DFT results

Formula & Space group & Case & Method & Remark & Result & experimental value \\
\hline
LuLaTe$_6$ & Amm2 & - & optB88-vdW & doubtful: it includes the strain energy of another functional's geometry & formation enthalpy -0.90 eV atom⁻¹ & - \\
1T-platinum diselenide & - & - & LDA & - & DOS within ~0.4 eV of E$_F$ 0.273 states/eV per atom & - \\
Ge3Sn & P3m1 & Al substituting for Ge (next to 1 Ge and 3 Sn), 1 in 27 & PBEsol & - & DOS within ~0.4 eV of E$_F$ 0.134 states/eV per atom & - \\
WMo3S5Se3 & Pm & Fe substituting for Mo (next to 5 S and 1 Se), 1 in 6 & PBE+D3(BJ) & - & calculated HOMO-LUMO energy gap ΔE$_{HL}$ 0.051 eV & - \\
Al$_2$MnCu (110) surface & P4/mmm & 8.0 Å slab & WC & - & DOS within ~0.2 eV of E$_F$ 0.578 states/eV per atom; degree of spin polarisation around E$_F$ -13.67 %; maximum local spin moment 3.071 Bohr magnetons & - \\
rhombohedral germanium telluride (11-20) surface & - & 4.2 Å slab & HSE06@PBE & - & CBM depth below vacuum 3.85 eV & GeTe (R3m): electron affinity = 4.2 eV (2e+20 carriers per cm³, from Al-Al2O3-GeTe junction, tunnelling) \\
ordered Ge$_{0.1875}$Si$_{0.8125}$ & P1 & - & PBE & - & calculated widest band gap in the vicinity of the Fermi level 0.544 eV; calculated HOMO-LUMO energy gap ΔE$_{HL}$ 0.544 eV & - \\
TiNbSi2 & Immm & - & PET-OMat-S (machine-learned potential) & - & bulk modulus B 152 GPa & - \\
2H-tungsten ditelluride & - & isolated sheet, 4-layer & HSE06@PBE & - & calculated E$_g$ 1.34 eV & WTe2 (1T'): band gap = 0.06 eV (monolayer, film, epitaxial, approximate, spin-orbit gap, STS and ARPES) \\
MnSeO3 & Pnma & - & PBEsol & not the ground state & total magnetic moment per atom 1.00 μB/atom & - \\
NbTa2VSe8 & P-1 & - & PBEsol & not the ground state & calculated E$_g$ 0.00 eV & - \\
Ir$_2$Se$_3$ (iridium(III) selenide) & Pbcn & (010) surface, 6.3 Å slab & PBE & - & vacuum work function 5.03 eV & - \\
Ge4Si3C & P3m1 & (11-20) surface, 9.4 Å film & PBEsol & - & DOS within ~0.2 eV of E$_F$ 0.214 states/eV per atom & - \\
W$_2$MoS$_4$Se$_2$ & - & neutral sulfur vacancy (site 2 of 4) in a sheet, 27-atom supercell & PBE & doubtful & VBM depth below vacuum 5.77 eV & - \\
ThPd (001) surface & Pnma & 8.7 Å slab & PBEsol & - & specific surface energy 1.56 J/m² & - \\
α-tin monoxide & P4/nmm & (001) biaxial strain, ε$_∥$ = +0.5% & r2SCAN+D3(BJ) & - & DOS within ~0.4 eV of E$_F$ 0.029 states/eV per atom & - \\
ordered Sn$_{0.5}$Si$_{1.5}$GeC & Pmm2 & phosphorus at the germanium position (2-fold site), 1 in every 8, with +3% equibiaxial strain parallel to (001) in the ordered crystal's frame & LDA & - & DOS within ~0.4 eV of E$_F$ 0.209 states/eV per atom & - \\
MnS$_2$ (manganese disulfide) & Pa-3 & iron at the manganese position, 25% Fe doping & SCAN & - & DOS within ~0.4 eV of E$_F$ 0.088 states/eV per atom; degree of spin polarisation around E$_F$ -79.41 %; net spin magnetic moment per cell 3.014 Bohr magnetons; maximum local spin moment 1.136 Bohr magnetons & - \\
alpha-GeSe & Pnma & sheet, 2 layers & rev-vdW-DF2 & doubtful & cleaving energy 0.47 J/m² & - \\
Nb2W2Mo & I4/mmm & neutral W-on-Mo antisite, 25-atom cell & r2SCAN & - & DOS within ~0.4 eV of E$_F$ 0.510 states/eV per atom & - \\
loellingite iron diarsenide (100) surface & - & 10.5 Å slab & LDA & - & vacuum work function 4.97 eV & - \\
Be3ZnO4 & Amm2 & N substituting for O (next to 4 Be), 1 in 16 & PBEsol & - & net spin magnetic moment per cell 1 Bohr magnetons; maximum local spin moment 0.741 Bohr magnetons & - \\
GaAlAs2 & Pmn21 & (100) surface, 4.0 Å film & HSE06@PBE & - & calculated minimum direct energy gap 2.508 eV & - \\
InGa2AlSb2As2 & Cm & - & PBE+D3 & doubtful: it includes the strain energy of another functional's geometry & alloy formation enthalpy from the Cm parent compounds InGa$_2$AlSb$_4$ and InGa$_2$AlAs$_4$ 12.02 meV per atom & - \\
ordered InP$_{0.25}$Sb$_{0.25}$As$_{0.5}$ & Pmm2 & - & PBEsol0 & - & calculated E$_g$ 0.55 eV & - \\
PbTl$_2$GeTe$_2$ & R3m & - & LDA & - & DOS within ~0.2 eV of E$_F$ 0.118 states/eV per atom & - \\
Au2O3 & Fdd2 & (010) surface, 12.8 Å film & HSE06@PBE & - & CBM depth below vacuum 6.21 eV & - \\
Co2ZrSi2 & I4/mmm & (100) surface, 3.7 Å film & PBEsol & - & specific surface energy 2.67 J/m² & - \\
ordered BiSbS$_{1.5}$Te$_{0.25}$Se$_{1.25}$ & Pm & - & MACE-MPA-0+D3(BJ) (machine-learned potential) & - & cell volume per atom 26.5 A^3/atom & - \\
TiMoN$_2$ & P-6m2 & - & RPBE & - & calculated E$_g$ 0.00 eV & - \\
hexagonal tungsten carbide & P-6m2 & - & PET-MAD-S 1.6 (machine-learned potential) & - & formation enthalpy -0.22 eV atom⁻¹ & formation enthalpy = -9.67 kcal/mol (α, 298.15 K) \\
CdMnTe$_2$ (100) surface & Pmn2$_1$ & 6.9 Å slab & PBE+U & not the ground state; doubtful: it includes the strain energy of another functional's geometry & specific surface energy 0.24 J/m² & - \\